Q: What does GGA-PBEsol give for perovskite NdScO₃ (001) (11.1 Å film)?
A: The VBM depth below vacuum is 3.78 eV.

Q: What does GGA-PBEsol give for a gold-for-platinum substitution (Au_Pt) in Ca₂PtSi (R3m) (1 in 7)?
A: The D(E) averaged from about 0.4 eV below to about 0.4 eV above E_F is 0.669 states/eV per atom.

Task: estimate the HSE06 result for NaCuF₃ (001) (Pnma) (8.1 Å film) (remark: doubtful: the cells may differ in a second way, such as a distortion that only some of them made, so their differences needn't come from the stated change).
Answer: calculated E_gap 4.01 eV

Q: What does WC give for the (0001) surface of Sc2Hf2Co3 (R-3m) (14.0 Å film)?
A: The work function is 2.58 eV.